Simulation summary

Compound	Case	Theory	Remark	Result
unsupported 4-cation-layer (011) slab cleaved from ferroelectric o-ZrO2 (Pca21)	3 adsorbed H2O per face in a 38 Å² cell, negative face given 1 H⁺ taken from the positive face, polar direction c	r2SCAN+rVV10	not checked against measurements; some molecules are loosely bound and turn easily; sensitive to the arrangement of H; the k-mesh can miss a band edge	electron affinity (polarization's positive face) 1.52 eV
free-standing fluorite (Fm-3m) CeO2(111) slab with 5 cation layers	51 Å² surface cell, 5 HF added to each of the top and bottom faces	one-shot HSE06 on r2SCAN+rVV10 orbitals and geometries	not checked against measurements; some molecules are loosely bound and turn easily; sensitive to the arrangement of H; one-shot gaps come out too wide in this compound; the k-mesh can miss a band edge	electron affinity (mean of both faces) 4.11 eV; theoretical band gap (counting any surface states) 4.48 eV
free-standing (01-11) La2O3 slab (hexagonal, P-3m1) comprising 6 cation layers	3 exchanges of one O for 2 F on each face per 55 Å² cell, 2×1 supercell, hkl referred to 3.9 × 3.9 × 6.1 Å	one-shot HSE06 on r2SCAN+rVV10 orbitals and geometries	not checked against measurements; the k-mesh can miss a band edge	electron affinity (from the bulk band edge, mean of both faces) 1.76 eV
t-Hf0.5Zr0.5O2 (100) slab in vacuum (P42/nmc, 8 cation layers)	indexed with a = 3.6 Å, b = 3.6 Å, c = 5.2 Å, alternating Hf/Zr layers, coverage of 1 HF per 37 Å² surface cell on each side	one-shot HSE06 on r2SCAN+rVV10 orbitals and geometries	not checked against measurements; it may have no barrier to the lower form; sensitive to the arrangement of H; only metastable; the k-mesh can miss a band edge	electron affinity (from the bulk band edge, mean of both faces) 2.33 eV
free-standing (101)-oriented anatase TiO2 film (I41/amd, 6 cation layers thick)	2×1, bare, 1 Sr for Ti and 1 O vacancy per cell (39 Å²), dopants in the cation layer just beneath the outermost one	one-shot HSE06 on r2SCAN+rVV10 orbitals and geometries	not checked against measurements; one-shot gaps come out too wide in this compound; the k-mesh can miss a band edge	electron affinity (face near the dopants) 4.48 eV; electron affinity (far face) 4.21 eV; theoretical band gap (counting any surface states) 4.19 eV
isolated AlN(100) slab of 8 cation planes built from the B1 (Fm-3m) phase	2×2 supercell, 2 H2O adsorbed on each surface per 32 Å² cell	r2SCAN+rVV10	not checked against measurements; it may have no barrier to the lower form; sensitive to the arrangement of H; only metastable; the k-mesh can miss a band edge	electron affinity (from the bulk band edge, mean of both faces) -4.25 eV
free-standing (101)-oriented anatase TiO2 film (I41/amd, 6 cation layers thick)	2×1, bare, 2 Sm for Ti and 1 O vacancy per cell (39 Å²), dopants in the cation layer just beneath the outermost one	one-shot HSE06 on r2SCAN+rVV10 orbitals and geometries	not checked against measurements; one-shot gaps come out too wide in this compound; the k-mesh can miss a band edge; 4f levels left out	electron affinity (face near the dopants) 3.55 eV; electron affinity (far face) 4.12 eV; theoretical band gap (counting any surface states) 4.27 eV
substrate-free HfO2 film 6 cation layers thick, cut parallel to the (100) plane of the monoclinic P21/c crystal	both surfaces substituted, each with 1 × (3 O → 2 N) per 27 Å²	r2SCAN+rVV10	not checked against measurements; the k-mesh can miss a band edge	electron affinity (from the bulk band edge, mean of both faces) 1.40 eV
a free-standing (101) film of 6 cation layers cut from rutile (P42/mnm) GeO2	2×1 cell, with 1 × (3 O replaced by 2 N) on each face per 46 Å² cell	r2SCAN+rVV10	not checked against measurements; the k-mesh can miss a band edge	electron affinity (from the bulk band edge, mean of both faces) 5.76 eV